{"compound": "appearance of Cl⁺ from gaseous RuF₂Cl under electron impact (co-products: RuF₂ + 2 e⁻)", "method": "PBE0-D3(BJ)//ωB97X-D3(BJ)", "remark": "not checked against measurements", "thermochemical threshold energy at 0 K [eV]": 15.49}
{"compound": "e + IrHF₃ → H + IrF₃+ + 2e (dissociative ionization, gas phase)", "method": "CCSD(T)//ωB97X-D3(BJ)", "remark": "not checked against measurements; includes a large, rough spin-orbit shift; a ground state's spin is unsure", "thermochemical threshold energy at 0 K [eV]": 13.32}
{"compound": "appearance of O⁺ from gaseous B(O)H under electron impact (co-products: BH + 2 e⁻)", "method": "ωB97M-V//ωB97X-D3(BJ)", "remark": "not checked against measurements; unsure, as CCSD(T) disagrees", "thermochemical threshold energy at 0 K [eV]": 23.36}
{"compound": "appearance of H⁺ from gaseous GeH₃(SiH₃) under electron impact (co-products: GeH₂(SiH₃) + 2 e⁻)", "method": "CCSD(T)//ωB97X-D3(BJ)", "remark": "not checked against measurements", "thermochemical threshold energy at 0 K [eV]": 17.09}
{"compound": "gas-phase dissociative electron attachment e⁻ + SeMe(SiH3) → Se(SiH3)⁻ + CH3", "method": "B2GP-PLYP-D3(BJ)//ωB97X-D3(BJ)", "remark": "not checked against measurements", "thermochemical threshold energy at 0 K [eV]": -0.01}
{"compound": "gas-phase dissociative electron attachment e⁻ + SiF3(SMe) → SiF3 + SMe⁻", "method": "B2GP-PLYP-D3(BJ)//ωB97X-D3(BJ)", "remark": "not checked against measurements", "thermochemical threshold energy at 0 K [eV]": 2.21}
{"compound": "gas-phase dissociative electron attachment e⁻ + Hdmpd → CH3CCHC(CH2)CH3⁻ + CH3", "system": "parent molecule: 2,4-dimethyl-1,3-pentadiene", "method": "r2SCAN-D4//ωB97X-D3(BJ)", "remark": "not checked against measurements", "thermochemical threshold energy at 0 K [eV]": 2.82}
{"compound": "the gas-phase dissociative electron attachment e⁻ + SiCl3(NiPr2) → SiCl3⁻ + NiPr2", "method": "B2GP-PLYP-D3(BJ)//ωB97X-D3(BJ)", "remark": "not checked against measurements", "thermochemical threshold energy at 0 K [eV]": 1.28}
{"compound": "the gas-phase dissociative electron attachment e⁻ + GaMe2(NH2) → GaMe(NH2)⁻ + CH3", "method": "PBE0-D3(BJ)//ωB97X-D3(BJ)", "remark": "not checked against measurements", "thermochemical threshold energy at 0 K [eV]": 2.11}
{"compound": "the gas-phase dissociative ionization e⁻ + SiMe2F(NHSiMe3) → SiMe2(NHSiMe3) + F⁺ + 2 e⁻", "method": "ωB97M-V//ωB97X-D3(BJ)", "remark": "not checked against measurements", "thermochemical threshold energy at 0 K [eV]": 24.44}
{"compound": "gas-phase dissociative ionization e⁻ + AlH(OEt) → AlH⁺ + OEt + 2 e⁻", "method": "r2SCAN-D4//ωB97X-D3(BJ)", "remark": "not checked against measurements; a structure keeps a stray imaginary mode", "thermochemical threshold energy at 0 K [eV]": 11.55}
{"compound": "gas-phase dissociative ionization e⁻ + MoO2Cl2(OMe2) → MoOCl2(OMe2)⁺ + O + 2 e⁻", "method": "PBE0-D3(BJ)//ωB97X-D3(BJ)", "remark": "not checked against measurements", "thermochemical threshold energy at 0 K [eV]": 12.85}